formula; symmetry; case; method; result
SrCu2O3; Cmmm; (001)-oriented surface, top layer a half-occupied layer of Sr, then Cu2O3, from the bulk band edges; DFT-r2SCAN; electron affinity (EA) 0.92 eV
ScIr3Si7; R-3c; (10-11) surface, ending in IrSi over Sc; DFT-r2SCAN; E_vac − EF 4.47 eV